| compound | case | method | remark | result |
|---|---|---|---|---|
| B1 magnesium oxide | iron-on-magnesium substitution, charge -1, spin 3/2, about D2h symmetry, nucleus: Fe with 6 O at 2.22 to 2.23 Å, part of the defect and with the most spin | HSE06 hybrid DFT | transition-metal guests' couplings missed their lab check; the orbital term is left out, and may be large | ⁵⁷Fe hyperfine principal value of smallest magnitude -16.5 MHz; ⁵⁷Fe principal HFCC (middle of the three by magnitude) -19.9 MHz; ⁵⁷Fe HFC tensor eigenvalue of greatest magnitude -29.5 MHz; core-polarization contribution to the ⁵⁷Fe isotropic hyperfine coupling constant -30.6 MHz |
| interstitial O near the Si$_{2}$N$_{2}$O/Si(001) interface | bonded to 2 Si (charge 0) or 2 Si (charge -2), 0.3 Å into Si from interface 2 | HSE06 hybrid DFT | one site in one model; one charge is only metastable; its rebonding leaves an atom further out short of a bond; the defect moves or rebonds away from this site; this method missed its lab check; includes rebonding | mass-weighted structural difference between the equilibrium geometries in charge states 0 and -1 21.7 amu^½ Å |